The 11 non-hydroxyl O atoms (those within 4 Å of the defect) at interstitial H (charge +1; as a hydroxyl; nearest metals Zn at 2.4 Å, Zn at 2.6 Å, Ga at 2.6 Å, In at 2.8 Å and Ga at 2.8 Å) in amorphous oxide with a metal composition of In:Ga:Zn = 1:1:2 was studied in r²SCAN (remark: not checked against measurements; a learned potential made the glass; without the cell's charged background, about 0.2 eV higher per unit of positive charge), where its mean O 1s binding energy shift in the initial-state approximation, relative to the same atoms without the defect equals 0.22 eV.